Computed values

Nb3AlN4 (P-6m2, #187); PET-OMat-S (machine-learned potential); mean atomic volume 11 Å³ per atom
Sc2AlN3 (Immm, #71), (001) in-plane biaxial strain of +3%; GW (G0W0@PBE); computed minimum direct band gap 2.846 eV